DFT results

Crystal  Symmetry  System  Functional  Remark  Theoretical bandgap [eV]  experiment
La₄OPb₂  No. 139  -3.6% uniaxial deformation along [100]  PBEsol  -  0.00  -
MnO  No. 166  -  PBEsol+U  -  1.85  MnO (Fm-3m): band gap 3.6 eV (298 K)
CdGeMg₂O₄  No. 8  -  HSE06  -  0.88  -
SiZr₂  No. 140  -  HSE12s  -  0.00  band gap 0 eV (tetragonal, metallic, no gap)
CoF₆W  No. 148  -  HSE06  -  1.85  -
LaSSe₂Yb  No. 36  +2.25% uniaxial deformation along [010]  PBEsol  doubtful: two programs disagree under PBEsol; 4f levels left out  0.42  -
Mo₅Ti₃  No. 123  under biaxial strain of -2.4% in the (110) plane  HSE03  -  0.00  -
N₂O₇Si  No. 176  -  r2SCAN  -  0.00  -
NaScSn2O6  P4/mmm  -  HSEsol  -  3.15  -
WMo2Si2C5  R3m  -  r2SCAN  -  0.00  -
AlBi₂GaSn  No. 131  -  HSE06  -  0.00  -
ordered Si₀.₇₅Ge₀.₂₅C  No. 38  -  r2SCAN  -  2.33  -